{"formula": "AlOs", "sg": "Pm-3m", "case": "vacancy-mediated migration of Y, Al sublattice, paired with V_Al, rich limits at the elemental references or the onset of spontaneous vacancy formation, other compounds not considered", "xc": "PBEsol on r2SCAN geometries", "remark": "the same calculation in r2SCAN missed its lab check; an upper bound; diffusion in real samples may be far faster", "activation energy for diffusion including vacancy formation in the osmium-rich limit [eV]": 5.96, "activation energy for diffusion including vacancy formation in the aluminum-rich limit [eV]": 6.66}
{"formula": "rhombohedral perovskite AlLaO3", "case": "complex formed by N at the O position and Hf at the Al position, charge +2, atom: Hf with 5 O at 2.01 to 2.03 Å and 1 N at 2.13 Å, part of the defect", "xc": "r²SCAN", "ground-state Bader charge of Hf [e]": 2.50}
{"formula": "bare (110) surface of rutile SnO2", "case": "surface Sn atom (bonded to 5 O, and to O of the adsorbate; 1.4 Å below the adsorbate-free surface's top heavy atom; one of 2 alike) beside reacted acetylacetone (enol) (split into C5H7O2 (on Sn) and H (on O)), surface concentration Γ = 0.78 nm⁻²", "xc": "PBEsol ΔSCF on r2SCAN+rVV10 geometries", "remark": "its lab check passed, but had no case like this; its calibration, in a metal, may not carry over; other products may be lower", "BE(Sn 3d5/2) relative to E_vac of the surface prior to adsorption (single-line experimental calibration) [eV]": 492.79}
{"formula": "α-cristobalite SiO2(101) with 4.9 Q3 silanols (single Si-OH) per nm²", "case": "reaction O-Cr(C5H5)* + H2O → O-Cr(OH)* + CpH (co-reactant's ligand exchange; following O-H* + CrCp2 → O-Cr(C5H5)* + CpH; the grafted Cr is bonded to one O and one OH of the surface), in-plane supercell area 1.63 nm²", "xc": "transition-state theory on HSE06-D3(BJ)//r2SCAN+rVV10", "remark": "r2SCAN+rVV10 missed its lab check on barriers; a lower path may exist; the products lie above the transition state", "log10 of the number of barrier crossings per second per free site from the gas at 1 Torr, 100 °C": -1.7, "log10 of the number of barrier crossings per second per free site from the gas at 1 Torr, 200 °C": -1.2, "log10 of the number of barrier crossings per second per free site from the gas at 1 Torr, 300 °C": -0.8, "log10 of the number of barrier crossings per second per free site from the gas at 1 Torr, 400 °C": -0.6, "log10 of the surface reaction rate constant in s⁻¹, starting from the adsorbed state, at 100 °C": -0.7, "log10 of the surface reaction rate constant in s⁻¹, starting from the adsorbed state, at 200 °C": 2.0}
{"formula": "(010) YF3 with one additional YF3 unit", "case": "reaction Y(CH3)* + 2 F* → YF2(CH3)(g) at the added Y atom (originally bonded to 6 F), 1.66 nm² slab cell", "xc": "r2SCAN+rVV10", "remark": "not checked against measurements", "desorption energy of the etching product [eV]": 3.43}
{"formula": "clean Ni(111)", "case": "ordered monolayer of the phosphonic acid C2H7O3P (R-PO(OH)2 → RPO3H* + ½ H2, R = ethyl), grafting density 3.21 molecules/nm², 1 per simulation cell", "xc": "rev-vdW-DF2", "average number of bonds formed with the substrate [per molecule]": 2, "bond length ⟨r(O_mol–Ni_surf)⟩ [angstrom]": 1.98}
{"formula": "a-InGaZnO (In:Ga:Zn = 10:1:1)", "case": "In atom (bonded to 6 O at 2.14 to 2.28 Å), pristine structure from quench run 7", "xc": "r²SCAN", "remark": "such values missed their lab check, which had only other elements; a learned potential made the glass", "¹¹⁵In quadrupolar coupling constant C_Q [MHz]": 166, "electric-field-gradient (EFG) asymmetry η": 0.53}
{"formula": "breaking of the silicon-silicon bond in Si(SiH3)3-SiH3 (a molecular model of silicon) by the NH2O⁻ ion in water", "case": "associative attack at 1 molar etchant, with 3 more water molecules included explicitly", "xc": "r2SCAN-D4/SMD//B3LYP-D4", "remark": "this method missed its lab check", "free energy of the product complex with respect to the isolated reactants at 25 °C [kJ mol⁻¹]": -23.5}
{"formula": "Ru", "sg": "P63/mmc", "case": "unsupported (10-10) film with a thickness of 1.17 nm, made, 10 atomic layers thick, both surfaces Ru-terminated and cut 0.78 Å above the subsurface layer, top surface covered by an ordered Cl overlayer of 8.7 atoms nm⁻²", "xc": "PBEsol on rescaled r2SCAN geometries", "remark": "functionals differ widely on its moments", "largest atomic moment, m_max [μB]": 0.16, "minimum atomic magnetic moment m_min (negative when opposite to the largest moment) [μB]": 0.00, "net total of the atom-resolved magnetic moments (11-atom cell) [μB]": 0.19}
{"formula": "a-InGaZnO4 surface at a coverage of 6.9 OH/nm²", "case": "band of the Al-O stretch of O bonded to Al and two Zn (mixed with the skeletal bend at Zn bonded to four O; one mode per cell) at the reacting site before the step O-H* + O-AlCl2* → (O)2AlCl* + HCl (earlier: AlCl3 monomer binds at O-H and loses Cl as HCl), 1.2 nm² per periodic cell", "xc": "GGA-PBEsol", "remark": "such values missed their lab check in r2SCAN+rVV10; one small patch, and a learned potential made the glass; other bonds also changed, which the equation doesn't show", "vibrational frequency in the harmonic approximation [cm-1]": 814}
{"formula": "GaN(0001), with three F for every four top Ga atoms", "case": "ligand transfer F* + Hhfac → hfac* + HF, which hands hfac to a top Ga atom (originally bonded to 3 N and 3 F), 1.40 nm² cell", "xc": "r2SCAN+rVV10", "remark": "not checked against measurements; the polar slab has an unscreened field", "ΔE_rxn (separated reactants → separated products, lowest-energy surface configuration found) [eV]": -1.41}
{"formula": "amorphous gallium zinc oxide with an atomic Ga:Zn ratio of 5:1", "case": "O atom (of a hydroxyl; neighbours Ga at 1.89 Å (which has 4 O), Ga at 1.94 Å (4 O); H at 0.968 Å; 0.97 Å from the defect) at interstitial H (charge +1; as a hydroxyl; nearest metals Ga at 2.5 Å, Ga at 2.6 Å, Ga at 3.1 Å, Ga at 3.4 Å and Ga at 3.5 Å)", "xc": "LAK on r2SCAN geometries", "remark": "such values missed their lab check; a learned potential made the glass", "nuclear quadrupole coupling constant C_Q of ¹⁷O [MHz]": 8.06, "electric-field-gradient (EFG) asymmetry η": 0.68}
{"formula": "Si-N bond breaking by H2O, with assistance from NH3, in the water-solvated Si(CH3)(NH2)2-NHSiH3 cluster model of SiCN", "case": "associative attack at 1 molar etchant, with 3 more water molecules included explicitly", "xc": "ωB97M-V/C-PCM//B3LYP-D4", "remark": "this method missed its lab check; in ωB97M-V/SMD it lies below a neighboring minimum, so is no barrier from that side", "Gibbs free energy of the first transition state (Si-O bond formation and H transfer) relative to the separated reactants at 25 °C [kJ mol⁻¹]": 81.8, "ΔG‡(TS2, H transfer) measured from the separated reactants at 25 °C [kJ mol⁻¹]": 86.0, "Gibbs energy ΔG of transition state 3 (hydrogen transfer step) with respect to infinitely separated reactants at 25 °C [kJ mol⁻¹]": 57.8, "relative Gibbs energy of TS4 (hydrogen transfer, 25 °C, separated reactants taken as zero) [kJ mol⁻¹]": 55.3, "Gibbs energy change from the separated reactants to the fifth transition state (Si–N bond rupture) at 25 °C [kJ mol⁻¹]": 43.4}
{"formula": "the gas-phase ligand exchange WBr5 + BCl3 → WBr4Cl + BBrCl2", "xc": "ωB97X-D3(BJ)", "transition-state entropy at 298 K and 1 bar (relative to the separated reactants, doublet path, step 2 of 2) [J/(mol K)]": -181.0, "zero-point contribution to the transition-state enthalpy (relative to the separated reactants, doublet path, step 2 of 2) [kJ/mol]": 0.4}
{"formula": "AlH2(Me-amd) adsorbed on Al-terminated θ-CuAl2(001)", "case": "Me-amd: N,N'-dimethylacetamidinate", "xc": "optB88-vdW//rev-vdW-DF2", "remark": "the same calculation in rev-vdW-DF2 missed its lab check on binding energies", "harmonic Gibbs free energy of adsorption at 10 Pa and 300 °C [eV]": -0.18, "harmonic Gibbs free energy of adsorption at 10 Pa and 400 °C [eV]": 0.16}
{"formula": "amorphous indium gallium oxide with an atomic In:Ga ratio of 3:1", "case": "O atom (bonded to 3 In; 3.85 Å from the defect) at interstitial H (charge -1; as H on metal; nearest metals In at 1.8 Å, In at 2.1 Å, In at 2.3 Å, In at 2.8 Å and In at 3.5 Å)", "xc": "LAK on r2SCAN geometries", "remark": "such values missed their lab check; a learned potential made the glass; usually not the lowest form at this charge", "nuclear quadrupole coupling constant C_Q of ¹⁷O [MHz]": 4.59}